low-density amorphous InGaZnO4 (5.53 g/cm³), In atom (bonded to 6 O; to 5 O without the defect; 3.98 Å from the defect) at an O vacancy holding one H (charge -1; as H on metal; the missing O was bonded to 1 In and 2 Zn; nearest metals Zn at 1.2 Å, In at 1.9 Å, Zn at 2.1 Å, Ga at 3.1 Å and Zn at 3.7 Å); r2SCAN meta-GGA (remark: such values missed their lab check, which had only other elements; a learned potential made the glass; metals trap two of the electrons, and in HSE06 such forms are almost never as stable as charge +1; includes a lasting rearrangement of the glass); QCC C_Q for In-115: 218 MHz; EFG tensor asymmetry: 0.65